VBr3 in C2/m, double counting: following, kelvin: 600 by PBEsol+DMFT at 600 K, paramagnetic => paramagnet's largest lasting local moment along one axis by DMFT 2.1 μB, largest instantaneous local moment along one axis by DMFT 2.32 μB